DFT results

| Crystal | Symmetry | Functional | Result |
|---|---|---|---|
| NpTl2Rb3Se6 | C2/m | r²SCAN+rVV10 | 4p orbital population per Rb atom (occupied states) 6.0; barycentre of the filled part of the Rb 4p band referenced to the Fermi energy -11.31 eV; 6s orbital population per Tl atom (occupied states) 1.4; barycentre of the filled part of the Tl 6s band referenced to the Fermi energy -5.63 eV; 6p orbital population per Tl atom (occupied states) 1.4; 6d orbital population per Np atom (occupied states) 2.3 |
| ordered Ta0.8Nb0.2Se2 | R3m | hybrid DFT (HSE06) | calculated Eg 0.00 eV |
| NiGdRbO3 | Cmcm | r²SCAN+U | first-neighbor distance r(Ni–O) 1.91 angstrom; first-neighbor distance r(Gd–O) 2.31 angstrom; first-neighbor distance r(Rb–O) 2.99 angstrom |
| ordered SrTe0.75S0.25 | P2/c | r²SCAN+rVV10 | me* 0.38 m_0 |
| orthorhombic gallium(III) selenide | Imm2 | r²SCAN+rVV10 | electric field gradient (EFG) Vzz at gallium nuclei -5.13 ×10²¹ V/m²; Ga quadrupolar asymmetry parameter ηQ 0.01; magnitude of the Ga quadrupole coupling constant 21.2 MHz; position of the highest-frequency peak in the gallium NQR spectrum 10.6 MHz |
| ordered Cs0.2K0.8Br | Immm | r²SCAN + spin-orbit coupling | valence-band spin splitting 0.00 meV; linear spin-splitting coefficient for holes 0.00 eV Å; conduction band spin-splitting energy 0.00 meV; linear spin-splitting coefficient of the conduction band 0.00 eV Å |
| Sn2AuSb2 | Pbam | r²SCAN+rVV10 | real part of the relative permittivity at 633 nm -19; Im(ε) at 633 nm 29 |
| C12H12CuN2O6S | C2/c | r²SCAN+rVV10 | μ_N 0.05 μB; μ_Cu 0.69 μB |